N12 gives ZrTi2Pd3Zn6 (Imm2) a heat of formation of -0.40 eV per atom.

PBEsol gives Sc2CS (I-42d) (remark: doubtful: the cell is unstable against strain in DFT) a c11 of 248.7 GPa, a c12 of 77.34 GPa, a c13 of 52.91 GPa, a c33 of 68.19 GPa and a c44 of 14.58 GPa.

r2SCAN gives Rb3K3Te2SSe3 (R3) a cell volume per atom of 39.4 Å³ per atom.

PBEsol gives PtPd2Cu (Cmmm) a heat of formation of -0.10 eV per atom.